Simulation summary

Compound & Space group & Functional & Result \\
\hline
SrThBr6 & Pmma & r2SCAN+rVV10 & density 5.57 g/cm³; energy relative to the most stable decomposition products 32 meV/atom; atomisation energy per atom 4.26 eV atom⁻¹ \\
KAuO2 & Cmce & r2SCANh & net spin moment 0.0 Bohr magnetons per atom \\